Simulation summary

reaction Ru(cymene)(tmm)(g) + 4 CH3CH(CH3)OH(g) → Ru(s) + 4 CH3C(CH3)O(g) + 7 C2H4(g), cymene: p-cymene, tmm: trimethylenemethane; CCSD(T) with measured sublimation enthalpies; enthalpy change of the reaction at 298 K 4.60 eV
gaseous cyclopentanone⁺, doublet, cation of: cyclopentanone; ωB97X-D3(BJ); E_ZPE 3.263 eV
the aqueous cleavage of the Si-O bond of SiF3-OSi(CH3)3 (a cluster model of a silylated oxide or low-k film) by HF, 3 further explicit waters, etchant at 1 mol/L, associative path; ωB97M-V/C-PCM//B3LYP-D4 (remark: this method missed its lab check); Gibbs energy of activation at 25 °C taken as the largest increase from the reactants or any preceding minimum 62.0 kJ/mol; log10 k (Eyring, per bond, k in s⁻¹, 25 °C, 1 M etchant) 1.9
bcc Nb Σ57 (774)[1-10] symmetric tilt grain boundary; r²SCAN (remark: not checked against measurements); W_sep (to plain, relaxed crystal faces) 3.74 J/m2; W_sep (perfect crystal, cleaved on the boundary planes) 4.98 J/m2
layered hexagonal (held flat) GaN with Sc on 33.3% of the cation sites, clamped to the wurtzite phase's (0001) plane at -1% biaxial strain, one quasi-random Ga32Sc16N48 cell; HSE06 on r2SCAN+rVV10 geometries (remark: not checked against measurements); valence-band edge referenced to that of the wurtzite film, with anion-site alignment 0.83 eV; conduction band offset (this phase's CBM minus the wurtzite film's, aligned on the anions) 0.31 eV
substitutional Ti on the W site with an adjacent H adatom in freestanding single-layer 2H-WSe2; HSE06 (remark: the same atoms are lower as another defect; such sites, shapes and spins missed their lab check); Bader charge of the Ti atom in charge state 0 1.56 e; d(H–Se) to the nearest neighbour at q = 0 1.61 Å; Bader charge of the H atom in charge state 0 -0.08 e; total magnetic moment (spin only) in charge state -1 0.0 Bohr magnetons; d(Ti–H) to the nearest neighbour at q = -1 1.87 Å; Bader charge of the Ti atom in charge state -1 1.55 e
reaction 2 RuCp2(g) + 3 SiH4(g) → Ru2Si3(s) + 2 CpH(g) + 5 C2H4(g); ωB97M-V with measured sublimation enthalpies and rev-vdW-DF2's formation energy of the solid (remark: this method missed its lab check); enthalpy change of the reaction at 298 K -3.36 eV
polar dissociation of an isolated ZrHF2 molecule to ZrHF⁺ and F⁻ by electron impact; B2GP-PLYP-D3(BJ)//ωB97X-D3(BJ) (remark: not checked against measurements); thermochemical threshold Eth(0 K) 10.64 eV
unsaturated bond on a Ga atom bonded to three N atoms, close to the interface of Si3N4 on GaN(1-100), 0.7 Å into the GaN from interface 1, total charge 0, reaction: Ga• + H2 → Ga-H + H; r2SCAN+rVV10 (remark: one path at one site in one model; a doubtful saddle; no saddle lies above both ends; not checked against measurements); transition-state energy relative to the isolated neutral dangling bond and gas-phase H2 1.52 eV
decomposition of chemisorbed or physisorbed AlHCl2 to surface-bound AlCl2 and H on Al/Ir-terminated IrAl(110); r2SCAN+rVV10//rev-vdW-DF2 (remark: this method puts whole depositions too far uphill; a bond is so stretched that an adsorbate may be little more than its pieces); reaction energy relative to isolated adsorbed species, without coadsorbate interactions 0.07 eV
bare tungsten(110), reaction HfCl4 → HfCl3* + Cl* at a full inhibitor layer of dichlorodimethylsilane (bound by SiMe2Cl2 → SiC2H6* + 2 Cl*; 2.0 per nm²), less one molecule per cell,, cell footprint 1.48 nm², gas pressure set to 10 Pa; transition-state theory on rev-vdW-DF2//r2SCAN+rVV10 (remark: not checked against measurements; from a constrained structure, not a true saddle; the inhibitors move aside, over an unknown barrier; the product can fall back, so it assumes a further step that takes 1 s; with estimated vibrations); lg(r_net / s⁻¹) per site, competing pathways excluded, T = 150 °C -1.8; lg(r_net / s⁻¹) per site, competing pathways excluded, T = 250 °C -1.3; lg(r_net / s⁻¹) per site, competing pathways excluded, T = 350 °C -1.0
methylated amorphous SiO2 (a model of SiOCH), with 2.8 Si-CH3 and 1.4 OH per nm², reaction O-[C5H15N2Si]* + Ru(EtCp)2 → O-Ru(EtCp)* + [C5H15N2Si]EtCp (Ru(EtCp)2 = bis(ethylcyclopentadienyl)ruthenium) at a full inhibitor layer of tris(dimethylamino)(methyl)silane (bound by SiMe(NMe2)3 + H* → SiC5H15N2* + C2H7N; 0.7 per nm²), 1.45 nm² cell, gas at 10 Pa; transition-state theory on r2SCAN+rVV10 (remark: not checked against measurements; from a constrained structure, not a true saddle; one patch of a glass that a learned potential made; the slab may have a lower form; with estimated vibrations); log10 of the frequency factor for reaction of the adsorbed molecule in s⁻¹ at 250 °C 13.2; log10 of the rate constant from the adsorbed state in s⁻¹ at 250 °C -26.6